CeNi4B (P6/mmm), neutral Ni vacancy (6-fold site), 36-atom cell / HSE / density of electronic states g(E) within roughly 0.4 eV on either side of the Fermi level 0.563 states/eV per atom
Ni8Zr5Ti3 (I4/mmm) / GGA-PBEsol / density of electronic states g(E) within roughly 0.4 eV on either side of the Fermi level 1.131 states/eV per atom / enthalpy of mixing ΔH_mix from the I4/mmm end members NiTi and NiZr 21.45 meV per atom
LuAlSi (Cmcm), neutral Si vacancy, 36-atom cell / r²SCAN / density of electronic states g(E) within roughly 0.4 eV on either side of the Fermi level 0.290 states/eV per atom
AlB2-type HfB₂, Fe_Hf defect, 1-in-8 replacement / TM (remark: doubtful: the run may have ended in a false, metastable or unconverged electronic or spin state) / density of electronic states g(E) within roughly 0.4 eV on either side of the Fermi level 0.269 states/eV per atom / spin polarization near the Fermi level 0.62 % / net spin magnetisation per cell 0.248 μ_B / largest local spin magnetic moment μ_spin 0.209 μ_B
Y₇Sc₇Te₂Se₁₂ (P1), near configuration / GGA-PBEsol / density of electronic states g(E) within roughly 0.4 eV on either side of the Fermi level 0.554 states/eV per atom
In₃GaN₂As₂ (Amm2) / r2SCAN+SOC / density of electronic states g(E) within roughly 0.4 eV on either side of the Fermi level 0.127 states/eV per atom
WCr₂PtN (P4/mmm) / r²SCAN / density of electronic states g(E) within roughly 0.4 eV on either side of the Fermi level 0.700 states/eV per atom / largest local spin magnetic moment μ_spin 2.251 μ_B
Ca3NiGa3 (P-1) / LDA / density of electronic states g(E) within roughly 0.4 eV on either side of the Fermi level 0.663 states/eV per atom
Zr4TiNbN6 (P3m1), O substituting for N (site 2 of 6), 1 in 24 / r²SCAN (remark: doubtful: the cells may differ in a second way, such as a distortion that only some of them made, so their differences needn't come from the stated change) / density of electronic states g(E) within roughly 0.4 eV on either side of the Fermi level 0.356 states/eV per atom
Zr₄InC₂Se (P6̄m2), Sn_Zr defect (site 2 of 2), 1-in-16 replacement / GGA-PBEsol / density of electronic states g(E) within roughly 0.4 eV on either side of the Fermi level 0.303 states/eV per atom
Cu₆Zn (R3̄) / HISS / density of electronic states g(E) within roughly 0.4 eV on either side of the Fermi level 0.218 states/eV per atom
Nb2Rh3Ni3 (Pmmm), neutral O interstitial, 32-atom cell / AM05 / density of electronic states g(E) within roughly 0.4 eV on either side of the Fermi level 0.654 states/eV per atom
Pd₄Hg₃ (Immm) / r²SCAN / density of electronic states g(E) within roughly 0.4 eV on either side of the Fermi level 0.338 states/eV per atom / VRH shear modulus G 28.35 GPa / E_Hill 79.44 GPa / VRH Poisson's ratio 0.401 / speed of sound (longitudinal, polycrystalline) 3.472 km s⁻¹ / isotropic aggregate V_S 1.411 km s⁻¹
Ca3PdIn3Ge2 (P31m), Si substituting for Ge, 1 in 6 / GGA-PBEsol (remark: doubtful: the k-mesh, or the interpolation on it, may be too coarse) / density of electronic states g(E) within roughly 0.4 eV on either side of the Fermi level 0.335 states/eV per atom
TiMoSe₃Te (P3m1), Te_Ti× defect, periodic cell with 24 atoms / r2SCAN+D3(BJ) / density of electronic states g(E) within roughly 0.4 eV on either side of the Fermi level 0.270 states/eV per atom
YRhPt₂ (P4/mmm), Yᵢ× defect, periodic cell with 32 atoms / GGA-PBEsol (remark: doubtful: the cell, or its vacuum, may be too small for this result) / density of electronic states g(E) within roughly 0.4 eV on either side of the Fermi level 0.740 states/eV per atom